Simulation summary

Crystal & System & Functional & Work function [eV] \\
\hline
NbPt2 & (110) film, about 10 Å thick, with Ti for the outermost Nb & GAM & 4.5 \\